Computed values

orthorhombic YTaN₂(100) surface (Pnma, no. 62), top layer YTa, then N / r²SCAN / γ_surf 2.65 J m-2
monoclinic Sr₂MnWO₆(010) surface (P2₁/c, no. 14), top layer O, then O / r²SCAN+U / γ_surf 1.05 J m-2
orthorhombic lithium metagermanate(100) surface (Cmc2₁, no. 36), top layer Li, then O / r²SCAN / γ_surf 0.66 J m-2
hexagonal HoHg₃(101̄1) surface (P6₃/mmc, no. 194), top layer 2 Hg, then HoHg / r²SCAN / γ_surf 0.79 J m-2
Sr2YGaTe5 (Cmc21), (010) surface, ending in YTe over Te / r²SCAN+rVV10 / γ_surf 0.51 J m-2
trigonal Li₉Al₄Sn₅(101̄1) surface (P3̄m1, no. 164), top layer a half-occupied layer of Li, then Sn / r²SCAN / γ_surf 0.47 J m-2
orthorhombic NdNiGe₃(010) surface (Cmmm, no. 65), top layer 2 Ge, then Ni / r²SCAN / γ_surf 1.74 J m-2
half-Heusler ThRhSb(110) surface, top layer ThRhSb, then ThRhSb / r²SCAN+rVV10 / γ_surf 1.40 J m-2